RPBE//rev-vdW-DF2 predicts that the reaction SiH3CH3* → CH3* + SiH3* on Ni/Si-terminated NiSi(111) precovered with 5.2 CH3 per nm² (1.16 nm² cell) (remark: not checked against measurements) has a reaction energy (each species adsorbed separately) of 1.21 eV.
RPBE gives Ti diffusion along the [12̄10] symmetric tilt boundary with a (202̄1) boundary plane in hcp Ru (remark: the same calculation in r2SCAN missed its lab check) a segregation energy from its most stable site in bulk Ru (negative if bound) of -0.48 eV.
PBEsol on r2SCAN geometries gives Y at the Ta position (Y_Ta) in trigonal tantalum hemicarbide (Ta₂C) (space group P3̄m1) (remark: not checked against measurements) a solution energy (against bulk Y and bulk Ta) of 2.07 eV.
HSE06 ΔSCF on r2SCAN geometries gives an O atom (neighbours Zn at 2.05 Å (which has 4 O), In at 2.08 Å (5 O), In at 2.13 Å (5 O), Zn at 2.21 Å (4 O); 2.48 Å from the defect) at an O vacancy (charge +2; the missing O was bonded to 2 In and 1 Zn; nearest metals Zn at 2.2 Å, In at 2.3 Å, In at 2.4 Å, Zn at 2.7 Å and In at 3.0 Å) in amorphous oxide with a metal composition of In:Ga:Zn = 3:1:2 (remark: not checked against measurements; a learned potential made the glass; includes a lasting rearrangement of the glass; without the cell's charged background, about 0.2 eV higher per unit of positive charge) a core-level O 1s binding-energy shift (relative to its element's mean in the defect-free film) of 0.14 eV.
DFT-r2SCAN gives an O atom (bonded to 3 Zn; to 4 Zn without the defect; 3.49 Å from the defect) at interstitial H (charge +1; as a hydroxyl; nearest metals Zn at 2.4 Å, Zn at 2.5 Å, Zn at 2.5 Å, Zn at 2.6 Å and Zn at 2.6 Å) in amorphous GaZnO_x (Ga/Zn = 1/5) (remark: not checked against measurements; a learned potential made the glass; without the cell's charged background, about 0.2 eV higher per unit of positive charge; with the core hole its sign may differ) an initial-state O 1s binding-energy shift (relative to its element's mean in the defect-free film) of -0.64 eV and an initial-state O 1s binding-energy shift (relative to the same atom without the defect) of -0.23 eV.
HSE06 on r2SCAN+rVV10 geometries predicts that w-ZnO with 2.08% Sn and 2.08% compensating vacancies on the cation sublattice (0 GPa, one Zn₄₆SnO₄₈ quasirandom supercell, spatially uniform +P to −P switching through P6_3/mmc) has a calculated band gap (at the transition state) of 2.71 eV.
rev-vdW-DF2//r2SCAN+rVV10 gives the etch reaction Ni(s) + PF3(g) → Ni(PF3)(g) of bulk nickel (space group Fm-3m) (remark: only r2SCAN+rVV10 has a lab check's verdict) an overall reaction energy per atom removed of 2.79 eV.
r2SCAN+rVV10 predicts that polar orthorhombic (Pca21) Hf0.5Zr0.5O2 with Y on 3.12% of the cation sites and P on 3.12% of the cation sites (stress-free, one quasi-random Hf15Zr15YPO64 cell, single domain, axis 1 the long one and 3 along the polarization as counted from fluorite) (remark: not checked against measurements) has a piezoelectric constant e33 of -1.33 C/m², a piezoelectric constant e31 of -1.62 C/m², a piezoelectric constant e32 of -1.55 C/m², a piezoelectric constant e15 of -0.18 C/m² and a piezoelectric constant e24 of 0.67 C/m².
DFT-r2SCAN predicts that the O atom (of those within 4 Å) whose 1s level changes most at an O vacancy (charge +2) in amorphous Ga-Zn oxide (Ga:Zn = 2:1) (remark: such values missed their lab check; a learned potential made the glass; some sites include a lasting rearrangement of the glass) has a size of the quadrupole coupling C_Q of ¹⁷O (mean over 34 sites) of 4.98 MHz, a size of the quadrupole coupling C_Q of ¹⁷O (lowest of 34 sites) of 2.27 MHz, a size of the quadrupole coupling C_Q of ¹⁷O (highest of 34 sites) of 7.31 MHz, a scatter (1σ) of the size of the quadrupole coupling C_Q of ¹⁷O (over 34 sites) of 1.28 MHz, a size of the quadrupole coupling C_Q of ¹⁷O (mean over the 14 sites where it's bonded to 2 Ga and 1 Zn) of 5.30 MHz and a size of the quadrupole coupling C_Q of ¹⁷O (mean over the 3 sites where it's bonded to 2 Ga and 2 Zn) of 2.62 MHz.
ωB97M-V//ωB97X-D3(BJ) predicts that gaseous Hf(OMe)3(OSiMe3) (name: trimethoxo(trimethylsiloxo)hafnium) (remark: not checked against measurements) has a vertical ionization energy of 9.70 eV and an adiabatic ionization energy of 8.83 eV.
r2SCAN on r2SCAN+rVV10 geometries gives a surface N atom (bonded to H and Si, and to Ta of the adsorbate; accepting an H bond from N, donating an H bond to N; 0.1 Å above the adsorbate-free surface's top heavy atom) beside the adsorbed product of the step N-H* + Ta(NtBu)(NEt2)3 → N-Ta(NtBu)(NEt2)2* + HNEt2 on β-Si₃N₄ (0001) with surface densities of 6.0 nm⁻² for NH₂ and 6.0 nm⁻² for NH (surface coverage 0.67 nm⁻²) (remark: the product may have lower forms) a Bader charge of N (ground state) of -1.78 e and a Bader charge of N (with the core hole, counting its charge) of -1.47 e.
r2SCAN+rVV10 predicts that the reaction Al-O + H2 → Al-H + H-O of one molecule with one Al-O bond in Al₂SiO₅ (amorphous) (one representative 1.87 Å bond, the attacked aluminum having 5 O neighbours and the leaving O having 4 Al neighbours at 84°, 123° and 138° from the bond, in the reacted configuration) (remark: a learned potential made the glass; other bonds change too) has a Bader charge of the attacked Al of 2.48 e, a Bader charge of the leaving O of -1.49 e, a Bader charge of the molecule's attacking H of -0.78 e and a Bader charge of the transferred H of 0.62 e.
r2SCAN+rVV10 predicts that a short-circuited W(110)/wurtzite Ga₀.₆₇Sc₀.₃₃N(0001)/W(110) capacitor (film 8 cation planes thick with zigzag-chain ordering of the minority cation, bcc W electrode strained to the film's in-plane lattice, monodomain) (remark: not checked against measurements; an interface reacted) has an out-of-plane zero-field polarization of the structure in the film's middle (counted from the layered hexagonal structure) of 117.8 μC/cm², an electric displacement field in the film's middle of 119.9 μC/cm² and an out-of-plane strain in the film's middle (relative to the bulk at the same in-plane lattice) of 0.3 %.
PBEsol + defect scattering theory predicts that Cl at a vacancy of Si near Si on Ni's site in cubic nickel disilicide (NiSi₂) (space group Fm3̄m) (remark: not checked against measurements; the real crystal may never be dilute in its defects) has a residual resistivity in the dilute limit of 34.0 μΩ cm per at.%.
RPBE//rev-vdW-DF2 predicts that Co/Si-terminated CoSi₂(110) with adsorbed SiClI (remark: the same calculation in rev-vdW-DF2 missed its lab check) has a formation energy (against HCl(g), SiH4(g), HI(g) and H2(g)) of -1.75 eV.
DFT-r2SCAN gives a water interstitial (H2O or 2 OH) in amorphous In-Ga-Zn oxide of atomic ratio In:Ga:Zn = 1:2:1 (at a site beside a void where it rests at charge 0 as two hydroxyls, with O bonded to Ga at 1.96 Å, Ga at 1.98 Å, and O bonded to In at 2.22 Å, In at 2.27 Å, In at 2.28 Å) (remark: a learned potential made the glass; not checked against measurements, and a related check on crystals missed; one site in one model; includes a lasting rearrangement of the glass) an energy as two hydroxyls less that as the whole molecule of -0.68 eV.